First-principles data

trigonal HfZrNbTe6 (P3m1) by optPBE-vdW -> density of states within about 0.2 eV of the Fermi energy 0.480 states/eV per atom
In8SnPb (C2/m), -0.8% biaxial strain in the (010) plane by vdW-DF -> density of states within about 0.2 eV of the Fermi energy 0.432 states/eV per atom
Heusler TiCu2In (Fm-3m) by HSE06 -> density of states within about 0.2 eV of the Fermi energy 0.377 states/eV per atom, mean Fermi velocity ⟨v_F⟩ 5.891 10⁵ m/s
trigonal WVS3Te (P3m1) by rVV10 -> density of states within about 0.2 eV of the Fermi energy 0.389 states/eV per atom, near-E_F spin polarization -64.80 %, Voigt–Reuss–Hill shear modulus 30.47 GPa, Young's modulus E in the Hill approximation 76.68 GPa, second-order elastic constant C11 172.5 GPa, second-order elastic constant C12 40.67 GPa